Relaxed structures from a DFT study of Co on C's site at the Lomer edge dislocation in C (Fd-3m)

They can include metastable forms and reference structures, such as a clean host or a free molecule. Learned potentials proposed many of the starting structures, and made any amorphous part.

The defect in the dipole's cell (C559Co, charge -2, net moment 1 μB), relaxed in r2SCAN:
560
Lattice="12.608 -12.6352 -1.2587 12.6073 12.6352 1.2585 0 0 10.0687" pbc="T T T"
C 12.617 -11.268 0.001
C 13.985 -10.378 0
C 11.48 -10.326 0.005
C 12.911 -7.663 0
C 15.447 -7.687 0
C 7.975 -7.571 0
C 10.436 -7.632 0
C 11.686 -6.758 0
C 14.19 -6.768 0
C 16.75 -6.782 0
C 6.722 -6.738 0
C 9.222 -6.743 0
C 5.482 -4.233 0
C 7.962 -4.232 0
C 10.395 -4.133 0
C 12.859 -4.069 0.001
C 15.406 -4.028 0
C 18.023 -3.985 0.008
C 20.636 -3.985 0.008
C 6.722 -3.434 0
C 4.312 -3.305 0
C 9.131 -3.305 0
C 11.55 -3.19 0
C 14.049 -3.144 -0.001
C 16.631 -3.077 -0.005
C 19.329 -3.086 0.041
C 22.028 -3.078 -0.005
C 5.923 -0.848 0
C 7.52 -0.848 0
C 0.995 -0.468 0
C 3.501 -0.544 0
C 9.942 -0.544 0
C 12.449 -0.468 0
C 14.97 -0.412 0.001
C 23.688 -0.412 0.001
C 17.524 -0.286 -0.01
C 21.135 -0.286 -0.01
C 19.33 -2.103 1.239
C 17.74 -1.181 1.245
C 20.919 -1.181 1.245
C 12.473 -12.157 1.259
C 14.069 -9.483 1.259
C 11.567 -9.437 1.26
C 12.87 -8.559 1.26
C 15.413 -8.6 1.259
C 10.401 -8.502 1.259
C 6.722 -5.902 1.259
C 9.222 -5.895 1.258
C 11.684 -5.875 1.259
C 14.188 -5.861 1.259
C 16.748 -5.859 1.264
C 19.33 -5.853 1.26
C 5.47 -5.068 1.258
C 7.974 -5.068 1.259
C 10.433 -5.003 1.258
C 12.904 -4.966 1.258
C 15.44 -4.944 1.258
C 18.02 -4.918 1.261
C 6.722 -2.625 1.258
C 4.378 -2.438 1.259
C 9.065 -2.439 1.258
C 11.461 -2.296 1.259
C 13.968 -2.25 1.258
C 16.568 -2.182 1.254
C 22.091 -2.182 1.254
C 5.637 -1.676 1.258
C 7.806 -1.676 1.258
C 3.318 -1.433 1.259
C 10.125 -1.433 1.258
C 12.595 -1.357 1.259
C 15.124 -1.303 1.258
C 23.535 -1.303 1.258
C 5.17 1.19 1.258
C 8.274 1.19 1.258
C 2.539 1.313 1.259
C 10.904 1.313 1.259
C 13.435 1.367 1.26
C 15.897 1.45 1.262
C 22.761 1.45 1.262
C 18.24 1.669 1.253
C 20.419 1.669 1.253
C 6.721 2.075 1.258
C 3.977 2.186 1.258
C 9.466 2.186 1.258
C 12.066 2.258 1.259
C 14.571 2.309 1.264
C 16.978 2.438 1.259
C 21.681 2.438 1.259
C 19.329 2.618 1.256
C 5.427 4.905 1.259
C 8.016 4.905 1.259
C 10.604 4.948 1.259
C 13.14 4.972 1.259
C 15.615 5.003 1.258
C 18.076 5.064 1.258
C 6.722 5.846 1.258
C 9.301 5.853 1.259
C 11.861 5.867 1.258
C 14.365 5.877 1.258
C 16.829 5.893 1.258
C 15.656 8.502 1.259
C 10.645 8.607 1.259
C 13.192 8.566 1.259
C 14.501 9.446 1.259
C 12.002 9.491 1.258
C 12.613 -11.27 2.517
C 13.983 -10.378 2.517
C 11.476 -10.331 2.517
C 12.911 -7.663 2.517
C 15.445 -7.689 2.518
C 7.975 -7.571 2.517
C 10.436 -7.632 2.517
C 11.686 -6.758 2.517
C 14.189 -6.769 2.517
C 16.747 -6.785 2.518
C 6.722 -6.738 2.517
C 9.222 -6.743 2.517
C 5.482 -4.232 2.517
C 7.962 -4.232 2.517
C 10.396 -4.133 2.517
C 12.862 -4.069 2.517
C 15.408 -4.032 2.517
C 18.012 -3.974 2.516
C 20.647 -3.974 2.516
C 6.722 -3.434 2.517
C 4.311 -3.305 2.517
C 9.132 -3.305 2.517
C 11.554 -3.19 2.517
C 14.058 -3.146 2.517
C 16.642 -3.086 2.515
C 22.017 -3.086 2.515
C 19.33 -2.996 2.52
C 5.923 -0.848 2.517
C 7.521 -0.848 2.517
C 0.987 -0.47 2.517
C 3.498 -0.545 2.517
C 9.945 -0.545 2.517
C 12.456 -0.47 2.517
C 14.988 -0.42 2.517
C 23.671 -0.42 2.517
C 17.596 -0.314 2.512
C 21.063 -0.314 2.512
C 5.001 0.312 2.517
C 8.442 0.312 2.517
C 2.396 0.427 2.517
C 11.047 0.427 2.517
C 13.578 0.478 2.517
C 16.088 0.555 2.518
C 22.571 0.555 2.518
C 18.526 0.842 2.513
C 20.133 0.842 2.513
C 6.722 2.999 2.517
C 4.043 3.09 2.517
C 9.4 3.09 2.517
C 11.982 3.153 2.517
C 14.484 3.198 2.519
C 16.915 3.304 2.517
C 21.744 3.304 2.517
C 19.329 3.427 2.516
C 5.409 3.972 2.517
C 8.034 3.972 2.517
C 10.638 4.035 2.517
C 13.181 4.076 2.518
C 15.65 4.134 2.518
C 18.088 4.228 2.517
C 20.57 4.228 2.517
C 16.829 6.74 2.517
C 9.303 6.776 2.522
C 11.863 6.774 2.517
C 14.367 6.76 2.517
C 15.618 7.632 2.517
C 8.031 7.717 2.519
C 10.611 7.691 2.517
C 13.147 7.669 2.517
C 14.59 10.339 2.517
C 12.083 10.386 2.517
C 13.456 11.278 2.517
C 12.473 -12.157 3.775
C 14.068 -9.484 3.775
C 11.567 -9.437 3.774
C 12.87 -8.56 3.774
C 15.411 -8.602 3.775
C 10.401 -8.502 3.775
C 6.722 -5.902 3.776
C 9.222 -5.895 3.775
C 11.685 -5.875 3.775
C 14.189 -5.861 3.775
C 16.749 -5.854 3.775
C 19.33 -5.847 3.775
C 5.469 -5.068 3.775
C 7.974 -5.068 3.775
C 10.433 -5.003 3.775
C 12.905 -4.966 3.775
C 15.442 -4.944 3.775
C 18.03 -4.904 3.775
C 6.722 -2.625 3.776
C 4.377 -2.438 3.776
C 9.066 -2.438 3.775
C 11.464 -2.297 3.775
C 13.973 -2.251 3.775
C 16.577 -2.184 3.775
C 22.083 -2.185 3.775
C 19.33 -2.08 3.775
C 5.637 -1.676 3.776
C 7.807 -1.676 3.776
C 3.317 -1.433 3.776
C 10.127 -1.433 3.775
C 12.599 -1.358 3.775
C 15.132 -1.305 3.775
C 23.527 -1.305 3.775
C 17.765 -1.188 3.775
C 20.894 -1.188 3.775
C 5.169 1.189 3.775
C 8.274 1.189 3.775
C 2.537 1.312 3.775
C 10.906 1.312 3.775
C 13.439 1.365 3.775
C 15.912 1.438 3.775
C 22.747 1.438 3.775
C 18.242 1.669 3.775
C 20.417 1.668 3.775
C 6.721 2.075 3.775
C 3.976 2.185 3.775
C 9.466 2.185 3.775
C 12.068 2.257 3.775
C 14.576 2.304 3.775
C 16.981 2.437 3.775
C 21.678 2.436 3.775
C 19.329 2.619 3.775
C 5.426 4.904 3.777
C 8.017 4.904 3.777
C 10.606 4.946 3.777
C 13.14 4.972 3.776
C 15.615 5.004 3.775
C 18.077 5.064 3.775
C 6.722 5.847 3.776
C 9.304 5.85 3.777
C 11.862 5.866 3.776
C 14.365 5.877 3.776
C 16.829 5.893 3.775
C 15.655 8.503 3.776
C 10.643 8.603 3.775
C 13.189 8.566 3.776
C 14.497 9.445 3.776
C 11.993 9.489 3.775
C 12.617 -11.268 5.033
C 13.984 -10.378 5.033
C 11.48 -10.327 5.029
C 12.91 -7.664 5.033
C 15.445 -7.689 5.032
C 7.975 -7.571 5.034
C 10.436 -7.632 5.034
C 11.686 -6.758 5.034
C 14.189 -6.77 5.034
C 16.747 -6.785 5.032
C 6.722 -6.738 5.034
C 9.222 -6.743 5.034
C 5.482 -4.232 5.034
C 7.962 -4.232 5.034
C 10.396 -4.133 5.034
C 12.862 -4.069 5.034
C 15.408 -4.032 5.034
C 18.012 -3.974 5.035
C 20.647 -3.974 5.035
C 6.722 -3.434 5.034
C 4.311 -3.305 5.034
C 9.132 -3.305 5.034
C 11.554 -3.19 5.034
C 14.058 -3.146 5.034
C 16.642 -3.086 5.036
C 22.017 -3.087 5.036
C 19.33 -2.996 5.031
C 5.923 -0.848 5.034
C 7.521 -0.848 5.034
C 0.987 -0.47 5.034
C 3.498 -0.545 5.034
C 9.945 -0.545 5.034
C 12.456 -0.47 5.034
C 14.988 -0.42 5.034
C 23.671 -0.42 5.034
C 17.596 -0.314 5.039
C 21.063 -0.314 5.039
C 5.001 0.312 5.034
C 8.442 0.312 5.034
C 2.396 0.427 5.034
C 11.047 0.427 5.034
C 13.578 0.478 5.033
C 16.088 0.555 5.033
C 22.571 0.555 5.033
C 18.526 0.842 5.037
C 20.133 0.842 5.037
C 6.722 2.998 5.034
C 4.043 3.089 5.034
C 9.4 3.089 5.034
C 11.983 3.152 5.034
C 14.484 3.198 5.032
C 16.915 3.303 5.034
C 21.744 3.303 5.034
C 19.329 3.427 5.035
C 5.409 3.971 5.034
C 8.034 3.971 5.034
C 10.64 4.033 5.034
C 13.181 4.076 5.033
C 15.65 4.134 5.033
C 18.089 4.228 5.034
C 20.57 4.228 5.034
C 16.829 6.74 5.034
C 9.302 6.781 5.034
C 11.862 6.774 5.034
C 14.366 6.76 5.034
C 15.618 7.632 5.034
C 8.021 7.731 5.034
C 10.609 7.691 5.034
C 13.146 7.669 5.034
C 14.587 10.339 5.034
C 12.078 10.384 5.034
C 13.452 11.277 5.034
C 12.479 -12.156 6.291
C 14.069 -9.483 6.292
C 11.567 -9.438 6.292
C 12.87 -8.56 6.292
C 15.413 -8.6 6.292
C 10.401 -8.502 6.292
C 6.722 -5.902 6.293
C 9.222 -5.896 6.292
C 11.684 -5.875 6.292
C 14.188 -5.861 6.292
C 16.748 -5.859 6.287
C 19.33 -5.853 6.29
C 5.47 -5.068 6.292
C 7.974 -5.068 6.292
C 10.433 -5.004 6.292
C 12.904 -4.966 6.292
C 15.44 -4.945 6.292
C 18.02 -4.918 6.29
C 6.722 -2.626 6.293
C 4.378 -2.439 6.292
C 9.065 -2.439 6.292
C 11.461 -2.296 6.292
C 13.968 -2.25 6.292
C 16.568 -2.182 6.296
C 22.091 -2.182 6.296
C 19.33 -2.103 6.311
C 5.637 -1.676 6.292
C 7.807 -1.676 6.292
C 3.318 -1.433 6.292
C 10.125 -1.433 6.292
C 12.595 -1.357 6.292
C 15.124 -1.302 6.293
C 23.535 -1.303 6.293
C 17.74 -1.181 6.306
C 20.919 -1.181 6.306
C 5.17 1.189 6.293
C 8.274 1.189 6.293
C 2.539 1.312 6.292
C 10.905 1.312 6.292
C 13.435 1.367 6.291
C 15.898 1.45 6.288
C 22.761 1.45 6.288
C 18.24 1.669 6.297
C 20.419 1.669 6.297
C 6.721 2.075 6.292
C 3.977 2.185 6.292
C 9.466 2.185 6.292
C 12.067 2.257 6.292
C 14.571 2.309 6.287
C 16.978 2.438 6.292
C 21.681 2.438 6.292
C 19.329 2.618 6.295
C 5.426 4.904 6.291
C 8.017 4.904 6.291
C 10.606 4.946 6.291
C 13.141 4.971 6.292
C 15.615 5.003 6.292
C 18.076 5.064 6.292
C 6.722 5.846 6.292
C 9.304 5.85 6.291
C 11.862 5.865 6.292
C 14.366 5.877 6.292
C 16.829 5.892 6.292
C 15.655 8.502 6.292
C 10.643 8.603 6.293
C 13.189 8.566 6.292
C 14.497 9.445 6.292
C 11.993 9.489 6.293
C 18.023 -3.985 7.542
C 20.636 -3.985 7.542
C 19.329 -3.088 7.509
C 14.97 -0.412 7.549
C 23.688 -0.412 7.549
C 13.572 0.479 7.549
C 16.067 0.574 7.535
C 22.592 0.574 7.534
C 9.303 6.776 7.546
C 8.031 7.717 7.548
C 12.617 -11.268 7.551
C 13.986 -10.378 7.551
C 11.479 -10.329 7.551
C 12.911 -7.664 7.551
C 15.447 -7.687 7.551
C 7.975 -7.571 7.551
C 10.436 -7.632 7.551
C 11.686 -6.758 7.551
C 14.189 -6.769 7.551
C 16.75 -6.782 7.55
C 6.722 -6.738 7.551
C 9.222 -6.743 7.551
C 5.482 -4.233 7.551
C 7.962 -4.232 7.551
C 10.395 -4.133 7.551
C 12.859 -4.069 7.55
C 15.406 -4.028 7.55
C 6.722 -3.434 7.551
C 4.312 -3.305 7.551
C 9.131 -3.305 7.551
C 11.55 -3.19 7.551
C 14.049 -3.144 7.551
C 16.631 -3.077 7.556
C 22.028 -3.078 7.556
C 5.923 -0.848 7.551
C 7.52 -0.848 7.551
C 0.995 -0.468 7.551
C 3.501 -0.544 7.551
C 9.942 -0.544 7.551
C 12.449 -0.468 7.551
C 17.524 -0.286 7.561
C 21.135 -0.286 7.56
C 5.002 0.312 7.551
C 8.441 0.312 7.551
C 2.399 0.427 7.551
C 11.044 0.427 7.551
C 18.513 0.836 7.556
C 20.146 0.836 7.556
C 6.722 2.999 7.551
C 4.044 3.09 7.551
C 9.4 3.09 7.551
C 11.982 3.152 7.551
C 14.485 3.197 7.55
C 16.914 3.304 7.551
C 21.744 3.304 7.551
C 19.329 3.428 7.552
C 5.409 3.972 7.551
C 8.034 3.972 7.551
C 10.638 4.035 7.551
C 13.181 4.075 7.551
C 15.65 4.133 7.551
C 18.088 4.228 7.551
C 20.57 4.228 7.551
C 16.829 6.74 7.551
C 11.863 6.774 7.551
C 14.367 6.76 7.551
C 15.618 7.632 7.551
C 10.611 7.69 7.551
C 13.147 7.669 7.551
C 14.589 10.339 7.551
C 12.083 10.385 7.551
C 13.455 11.278 7.551
C 12.479 -12.156 8.811
C 14.069 -9.482 8.81
C 11.567 -9.438 8.811
C 12.87 -8.56 8.81
C 15.413 -8.6 8.81
C 10.401 -8.502 8.81
C 6.722 -5.902 8.81
C 9.222 -5.895 8.81
C 11.685 -5.875 8.81
C 14.189 -5.859 8.81
C 16.753 -5.852 8.81
C 19.33 -5.851 8.81
C 5.47 -5.068 8.81
C 7.974 -5.068 8.81
C 10.433 -5.003 8.81
C 12.904 -4.965 8.81
C 15.442 -4.942 8.81
C 18.032 -4.91 8.81
C 6.722 -2.626 8.81
C 4.38 -2.439 8.81
C 9.063 -2.439 8.81
C 11.453 -2.295 8.81
C 13.94 -2.244 8.81
C 16.502 -2.152 8.81
C 22.158 -2.152 8.81
Co 19.33 -1.796 8.809
C 5.638 -1.676 8.81
C 7.806 -1.676 8.81
C 3.322 -1.433 8.81
C 10.121 -1.433 8.81
C 12.583 -1.358 8.81
C 15.084 -1.307 8.81
C 23.574 -1.308 8.81
C 17.556 -1.112 8.81
C 21.104 -1.112 8.81
C 5.17 1.19 8.81
C 8.273 1.19 8.81
C 2.539 1.313 8.81
C 10.904 1.313 8.81
C 13.434 1.367 8.81
C 15.9 1.448 8.81
C 22.758 1.448 8.81
C 18.241 1.669 8.81
C 20.418 1.669 8.81
C 6.721 2.075 8.81
C 3.978 2.186 8.81
C 9.465 2.186 8.81
C 12.066 2.258 8.81
C 14.572 2.307 8.81
C 16.978 2.438 8.81
C 21.68 2.438 8.81
C 19.329 2.619 8.81
C 5.427 4.905 8.809
C 8.016 4.905 8.809
C 10.604 4.948 8.81
C 13.14 4.971 8.81
C 15.615 5.003 8.81
C 18.076 5.064 8.81
C 6.722 5.846 8.81
C 9.301 5.853 8.809
C 11.862 5.867 8.81
C 14.365 5.877 8.81
C 16.829 5.893 8.81
C 15.656 8.502 8.809
C 10.645 8.607 8.809
C 13.192 8.566 8.809
C 14.501 9.445 8.809
C 12.002 9.491 8.81
C 5.002 0.312 10.069
C 8.441 0.312 10.068
C 2.399 0.428 10.069
C 11.044 0.428 10.069
C 13.572 0.479 10.07
C 16.067 0.574 10.085
C 22.592 0.574 10.085
C 18.513 0.836 10.063
C 20.146 0.835 10.063
C 6.722 2.999 10.068
C 4.044 3.09 10.068
C 9.399 3.09 10.068
C 11.982 3.153 10.069
C 14.485 3.198 10.069
C 16.914 3.304 10.068
C 21.744 3.304 10.068
C 19.329 3.428 10.067
C 5.409 3.972 10.068
C 8.034 3.972 10.068
C 10.638 4.035 10.069
C 13.181 4.075 10.069
C 15.65 4.134 10.069
C 18.088 4.228 10.068
C 20.57 4.228 10.068
C 16.829 6.74 10.068
C 9.298 6.783 10.068
C 11.862 6.776 10.068
C 14.366 6.76 10.068
C 15.618 7.632 10.068
C 8.019 7.725 10.068
C 10.609 7.693 10.068
C 13.147 7.67 10.068
C 14.598 10.34 10.068
C 12.111 10.391 10.068
C 13.468 11.277 10.068
